Computed values

When cubic NiO$_{2}$ (nickel dioxide) (space group Fd$\bar{3}$m, no. 227) is calculated with LDA+U, the total energy with respect to the R$\bar{3}$m structure is -4.46 meV per atom. We ran SevenNet-l3i5 (machine-learned potential) on cubic ordered Si$_{0.5}$Sn$_{0.5}$ (space group Pm$\bar{3}$m, no. 221) and found that its total energy with respect to the R$\bar{3}$m structure is 279.6 meV per atom. When CuPt-ordered In$_{0.5}$Ga$_{0.5}$Sb is calculated with DFT-PBEsol, the total energy with respect to the R$\bar{3}$m structure is -100.0 meV per atom. We ran SevenNet-l3i5 (machine-learned potential) on cubic MgO (magnesium oxide) (space group Pm$\bar{3}$n, no. 223) and found that its total energy with respect to the R$\bar{3}$m structure is 76.42 meV per atom. We ran DFT-PBEsol on P2-type sodium cobalt oxide and found that its total energy with respect to the R$\bar{3}$m structure is 11.15 meV per atom. When LiCoO2 (space group P6_3mc) is calculated with DFT-PBEsol, the total energy with respect to the R$\bar{3}$m structure is 18.08 meV per atom. We ran DFT-PBEsol on PtTe (space group P63/mmc) (remark: doubtful: it includes the strain energy of another functional's geometry) and found that its total energy with respect to the R$\bar{3}$m structure is 119.5 meV per atom. We ran PBE+D4 on Mg3ZnO4 (space group P4/mmm) and found that its total energy with respect to the R$\bar{3}$m structure is -0.42 meV per atom. We ran non-SCC DFTB+LJ (tight binding) on 2H graphite (carbon) (remark: doubtful: it includes the strain energy of another functional's geometry) and found that its total energy with respect to the R$\bar{3}$m structure is -3.31 meV per atom. We ran DFT (LDA) on tetragonal ordered Sc$_{0.5}$In$_{0.5}$N (space group I4$_{1}$/amd, no. 141) and found that its total energy with respect to the R$\bar{3}$m structure is 22.53 meV per atom. We ran DFT-PBEsol on tetragonal MgO$_{2}$ (magnesium peroxide) (space group P4$_{2}$/mnm, no. 136) (remark: doubtful: it includes the strain energy of another functional's geometry) and found that its total energy with respect to the R$\bar{3}$m structure is 850.5 meV per atom. When monoclinic calcium carbide-III is calculated with DFT (LDA) (remark: doubtful: it includes the strain energy of another functional's geometry), the total energy with respect to the R$\bar{3}$m structure is -52.83 meV per atom. When tetragonal ordered Sc$_{0.5}$Al$_{0.5}$N (space group I4$_{1}$/amd, no. 141) is calculated with DFT-PBE, the total energy with respect to the R$\bar{3}$m structure is 40.34 meV per atom. When SiGe (space group P63/mmc) is calculated with AM05 (remark: doubtful: it includes the strain energy of another functional's geometry), the total energy with respect to the R$\bar{3}$m structure is 263.1 meV per atom. We ran DFT-PBE on orthorhombic ordered Hf$_{0.5}$Zr$_{0.5}$O$_{2}$ (space group Cmmm, no. 65) and found that its total energy with respect to the R$\bar{3}$m structure is -44.38 meV per atom. When tetragonal Hf1 Nb1 O4 (space group I4$_{1}$/a, no. 88) is calculated with DFT-r2SCAN, the total energy with respect to the R$\bar{3}$m structure is -31.43 meV per atom.